Simulation summary

Task: estimate the PBEsol+D3 result for trigonal AlGa3As4 in P3m1.
Answer: hole mass (harmonic mean over directions) 0.129 m_e